Simulation summary

HISS gives a defect pair of H in an interstitial position and C on the O site in monoclinic HfO2 (No. 14) (at the O site with 3 Hf neighbors (average distance 2.08 Å), spin moment 0 μB in the +1 charge state and 1 μB in the 0 charge state) (remark: it has rearranged away from the named sites; one charge is never the lowest (negative U)) a ΔQ (+1/0) of 5.78 amu^½ Å and a ΔR_max between charge states +1 and 0 of 0.79 Å. r2SCAN meta-GGA predicts that P on the N site in β-Si3N4 (at the N site with 3 Si neighbors (average distance 1.73 Å), spin moment 0 μB in the +2 charge state and 1 μB in the +1 charge state) (remark: one charge is never the lowest (negative U)) has a ΔQ (+2/+1) of 3.77 amu^½ Å and a ΔR_max between charge states +2 and +1 of 0.57 Å.